formula & system & theory & remark & free energy rise between the two structures that determine the ωB97M-V barrier (25 °C) [kJ mol⁻¹] \\
\hline
rupture of the Zr–N linkage of ZrF$_{3}$-NHZr(OH)$_{3}$, a molecular model of the oxidised zirconium nitride surface, by the F⁻ anion in aqueous medium & pathway with the entering group first bound to the metal, at 1 M etchant with 3 more explicit waters & B3LYP-D4/C-PCM & this method missed its lab check; the metal has fewer neighbors than in many solids, so may react far more easily than its film; the metal may hold too few waters; ωB97M-V's barriers on metals are below measured ones; forms with a further bridge, which can be much lower, were left out & 80.6 \\